DFT results

Zr4CAs(023) surface in Cmc21, No. 36 | r²SCAN | surface energy σ 1.6 J m⁻²
double perovskite Eu2HoTaO6(001) surface | r²SCAN (remark: may be polar) | surface energy σ 1.2 J m⁻²
CaSnTeSe(001) surface in P4/mmm, No. 123 | r²SCAN+rVV10 | surface energy σ 0.4 J m⁻²
Ba2AgInTe3(100) surface in Cmce, No. 64 | r²SCAN+rVV10 (remark: perhaps lowered by a distortion) | surface energy σ 0.4 J m⁻²
YWO4 in P2/c, (11-1) surface | r²SCAN | surface energy σ 0.8 J m⁻²
MgZnPtO4(211) surface in Imma, No. 74 | r²SCAN | surface energy σ 1.6 J m⁻²
Ti3Pd2AuBN2(001) surface in P2/m, No. 10 | r²SCAN | surface energy σ 1.2 J m⁻²
La5Y3O12(02-21) surface in P3m1, No. 156 | r²SCAN | surface energy σ 0.8 J m⁻²
TiPt2Zn in P4/mmm, (211) surface | r²SCAN | surface energy σ 1.6 J m⁻²
Ti4NiCd4(310) surface in I4/mmm, No. 139 | r²SCAN | surface energy σ 1.4 J m⁻²
luzonite-type Ga3AlAs4(310) surface | r²SCAN | surface energy σ 0.9 J m⁻²
Ti2RuOs(210) surface in Fm-3m, No. 225 | r²SCAN | surface energy σ 3.2 J m⁻²